First-principles data

U2Co2Ga [P4/mbm] | PBEsol | E_f: -0.21 eV atom⁻¹
CoNi3Ge2Si2 [Amm2] | r2SCAN | E_f: -0.24 eV atom⁻¹
tetragonal CoIrSi [#129] | MACE-MPA-0 (machine-learned potential) | E_f: -0.44 eV atom⁻¹
cubic InPdZrLi [#215] | r2SCAN+rVV10 (remark: doubtful: it includes the strain energy of another functional's geometry) | E_f: -0.53 eV atom⁻¹
trigonal In3Co4Y2 [#164] | AM05 (remark: doubtful: it includes the strain energy of another functional's geometry) | E_f: -0.07 eV atom⁻¹
cubic Al2Ir [#225] | r2SCAN | E_f: -0.80 eV atom⁻¹
hexagonal CuSrAs [#194] | vdW-DF-C09 | E_f: -0.85 eV atom⁻¹
monoclinic LaNa2SbTe3S [#6] | PET-OMat-S+D3(BJ) (machine-learned potential) | E_f: -1.04 eV atom⁻¹
tetragonal Fe2BeSi [#123] | vdW-DF2 | E_f: -0.13 eV atom⁻¹
trigonal VNbSi3C5 [#156] | SevenNet-l3i5 (machine-learned potential) | E_f: -0.05 eV atom⁻¹
C4O6 [P21/c] | PBEsol+D3(BJ) (remark: doubtful: it includes the strain energy of another functional's geometry) | E_f: -0.79 eV atom⁻¹
orthorhombic Ru3Nb2Ta3 [#65] | PET-OMat-S (machine-learned potential) | E_f: -0.25 eV atom⁻¹